First-principles data

B1 LiF, +1.5% uniaxial strain along [001]; WC; electron band mass 0.88 m0
CaBe₂P₂ (P3̄m1); revPBE; electron band mass 0.43 m0
zinc-blende AlAs (F4̄3m), at 0.5 GPa; revPBE; electron band mass 0.32 m0; vs observed: AlAs (zincblende, F-43m) at ambient pressure: electron mass 0.35 m_e (X minimum)
3C-SiC, at 20 GPa; DFT-PBEsol; electron band mass 0.28 m0; vs observed: SiC (3C, F-43m) at ambient pressure: electron mass 0.32 m_e (conductivity)
zinc-blende CdTe (F4̄3m), +1.2% biaxial strain in the (001) plane; DFT-PBEsol; electron band mass 0.05 m0; vs observed: unstrained CdTe (F-43m): electron mass 0.11 m_e (298 K)
antifluorite Li₂O; LAK; electron band mass 0.52 m0
GaBP₂ (R3m); optB88-vdW; electron band mass 0.33 m0
2H-AgGaO₂; DFT (r2SCAN); electron band mass 0.35 m0
antifluorite K₂Te; DFT (r2SCAN); electron band mass 0.32 m0
ordered In₀.₅Al₀.₅N (Pmc2₁), on the lattice of GaAlN2; DFT-PBEsol; electron band mass 0.24 m0
InB₃N₄ (P4̄3m); DFT-PBEsol; electron band mass 0.90 m0
KSe₃Br (R3m); DFT-PBEsol (remark: doubtful); electron band mass 1.41 m0